First-principles data

formula, system, method, remark, conversion reaction energy [eV]
clean (110) facet of rutile-structured SnO2, "reaction Sn* + 2 BCl3(g) → [2 B in Sn's place, with 2 Cl adsorbed]* + SnCl4(g) at a top Sn atom (originally bonded to 5 O), in-plane supercell area: 1.29 nm2", RPBE//r2SCAN+rVV10, not checked against measurements; sensitive to the slab's thickness, -2.99
bare (010) face of beta-phase Ga2O3, "reaction Ga* + HfCl4(g) → [1 Hf in Ga's place, with 1 Cl adsorbed]* + GaCl3(g) at a top Ga atom (originally bonded to 3 O), in-plane supercell area: 1.37 nm2", HSE06-D3(BJ)//r2SCAN+rVV10, "not checked against measurements; the surface is metastable, as it has a lower form", -2.39